Simulation summary

## Mg1 Ni10 P3 [Fm-3m]
r2SCAN meta-GGA results
EFG V_zz (Mg): 0.00 ×10²¹ V/m²
EFG V_zz (P): 0.71 ×10²¹ V/m²
EFG asymmetry parameter η at the P site: 0.00